{"formula": "CsScO2", "sg": "Fd-3m", "xc": "r2SCAN", "magnetic moment [μB/atom]": 0.00}
{"formula": "rhombohedral RbInBr2", "sg": "R-3m, rhombohedral", "xc": "r2SCAN+rVV10", "magnetic moment [μB/atom]": 0.00}
{"formula": "tetragonal LiSbF4 (lithium tetrafluoroantimonate(III))", "sg": "I4_1/a, tetragonal", "xc": "r2SCAN+rVV10", "magnetic moment [μB/atom]": 0.00}
{"formula": "tetragonal HgAl2Se4", "sg": "I-42m, tetragonal", "xc": "HSEsol", "magnetic moment [μB/atom]": 0.00}